Computed values

[TASK] orthorhombic Ca3CrN3 in Cmcm, no. 63, neutral Cr vacancy (V_Cr), periodic cell with 28 atoms: density of states within about 0.4 eV of the Fermi level = 0.136 states/eV per atom, net spin moment of the cell = 0.000 μB, largest spin moment on one atom = 0.004 μB
[r²SCAN] tetragonal ordered Mn2FeGe0.5Si0.5 in P-4m2, no. 115 (remark: doubtful): density of states within about 0.4 eV of the Fermi level = 0.458 states/eV per atom, spin polarisation near the Fermi level = 67.05 %, largest spin moment on one atom = 3.260 μB
[HSE06] triclinic Y2C2Se in P-1, no. 2, O substitutional on C (O_C) (site 2 of 2), substituted fraction x = 1/12 (remark: doubtful: the cell isn't fully relaxed): density of states within about 0.4 eV of the Fermi level = 0.178 states/eV per atom
[r²SCAN] tetragonal InGa2Sn in P4/nmm, no. 129, neutral Ga vacancy (V_Ga) (8-fold site), periodic cell with 32 atoms (remark: doubtful): density of states within about 0.4 eV of the Fermi level = 0.492 states/eV per atom
[r2SCAN+D3(BJ)] Zr3Ti3SiAs2 in P31m, P substituting for As, 1 in 6: density of states within about 0.4 eV of the Fermi level = 0.501 states/eV per atom
[r2SCAN+SOC] D022 Pd3In, Pb substitutional on Pd (Pb_Pd) (site 2 of 2), substituted fraction x = 1/24: density of states within about 0.4 eV of the Fermi level = 0.417 states/eV per atom
[r2SCAN+rVV10] VCo7 in Fm-3m (remark: doubtful): density of states within about 0.4 eV of the Fermi level = 0.825 states/eV per atom, spin polarisation near the Fermi level = -67.86 %, largest spin moment on one atom = 2.045 μB
[LDA] orthorhombic Ni4Cu3Al7 in Amm2, no. 38: density of states within about 0.4 eV of the Fermi level = 0.269 states/eV per atom
[PBEsol] tetragonal CrFeCo2 in P4/mmm, no. 123, neutral Fe vacancy (V_Fe), periodic cell with 32 atoms (remark: doubtful): density of states within about 0.4 eV of the Fermi level = 1.139 states/eV per atom, spin polarisation near the Fermi level = -33.04 %, net spin moment of the cell = 7.695 μB, largest spin moment on one atom = 2.029 μB
[BEEF-vdW] cubic CrNi3Te4 in P-43m, no. 215: density of states within about 0.4 eV of the Fermi level = 0.743 states/eV per atom, spin polarisation near the Fermi level = -13.87 %, largest spin moment on one atom = 1.308 μB
[r2SCAN+D3(BJ)-ATM] tetragonal ZrPd14In in P4/mmm, no. 123, neutral Pd vacancy (V_Pd) (site 1 of 5), periodic cell with 32 atoms: density of states within about 0.4 eV of the Fermi level = 0.980 states/eV per atom
[LDA] L12 NbRu3 in Pm-3m, no. 221, Co substitutional on Ru (Co_Ru), dopant: Co, 16.7%: density of states within about 0.4 eV of the Fermi level = 1.075 states/eV per atom